Calculated properties

orthorhombic Cd1 Mg4 S1 Se4 (Imm2, No. 44) was studied in PBEsol, where its volume equals 25.8 Å³/atom.
Cs2HfF6 (P-3m1) was studied in LDA, where its electron effective mass equals 0.83 m_e.
WMoO6 (P21) (-3% biaxial strain in the (001) plane, other dimensions held) was studied in LDA, where its calculated smallest direct gap equals 1.351 eV.
trigonal ordered Hg$_{0.5}$Zn$_{0.5}$Te (P3m1, No. 156) (-0.75% biaxial strain in the (0001) plane) was studied in LDA, where its volume equals 30.5 Å³/atom.
Within PBEsol, tetragonal Ag1 Cl6 Cs1 In1 K1 (P4/nmm, No. 129) is found to have a formation energy of -1.40 eV/atom.
rhombohedral Al1 Bi2 Fe1 O6 (R3, No. 146) (+1.5% uniaxial strain along [0001]) was studied in mBJ (remark: not the ground state), where its magnetic moment equals 0.50 μB/atom.
Within PBEsol, CuO (Fm-3m) is found to have a density of 7.247 g/cm³, a mean distance to the nearest neighbour of 2.089 Å, a lattice constant a of 4.178 Å and a mean distance from the Cu site to its 6 nearest neighbours of 2.089 Å. As measured, CuO (C2/c) has a density of 6.45 g/cm³ (298 K).
Within PBE, a 2D sheet of Bi2 Se1 Te2 (+0.8% biaxial strain in its plane) is found to have an electron effective mass of 0.09 m_e.
Within PBEsol, orthorhombic Co1 Cu1 Si2 (Pmc2$_1$, No. 26) is found to have a lattice constant a of 3.326 Å, a lattice constant b of 5.646 Å, a lattice constant c of 5.179 Å, a density of 6.100 g/cm³, a mean distance to the nearest neighbour of 2.276 Å and a shortest distance from Si to its first shell of neighbours of 2.240 Å.
Within PBEsol, rhombohedral Mg1 O6 Zn5 (R3, No. 146) (-1% biaxial strain in the (0001) plane) is found to have a volume of 11.7 Å³/atom.
Within r2SCAN, monoclinic Au2 Cu1 Sn3 (Cm, No. 8) (remark: doubtful) is found to have a density of states within about 0.4 eV of the Fermi level of 0.360 states/eV per atom.
Within CHGNet 0.3.0 (machine-learned potential), tetragonal germanium(IV) oxide (+2% biaxial strain in the (001) plane) is found to have an energy relative to the unstrained cell of 6.070 meV/atom and a mean in-plane stress, positive in tension of 4.731 GPa.
A sheet of SnO2 (-1% uniaxial strain in its plane, at right angles to a shortest lattice vector) was studied in vdW-DF2, where its electron affinity equals 6.76 eV.
Within PBE, MgZn5P (P4/mmm) (remark: doubtful: it includes the strain energy of another functional's geometry) is found to have a formation energy of 0.05 eV/atom.
Within PBEsol, hexagonal ordered Hf$_{0.5}$Ti$_{0.5}$N (P$\bar{6}$m2, No. 187) (+2.25% shear strain between [11-20] and [1-100]) is found to have a density of states within about 0.2 eV of the Fermi level of 0.273 states/eV per atom, an energy relative to the unstrained cell of 3.125 meV/atom and a shear stress of 4.317 GPa.
orthorhombic Co2 Fe3 Ni1 (Cmmm, No. 65) (-1% uniaxial strain along [010]) was studied in MACE-MPA-0 (machine-learned potential) (remark: doubtful: it relaxed to a cell whose proportions differ from the given one's by over 8%), where its volume equals 11.6 Å³/atom.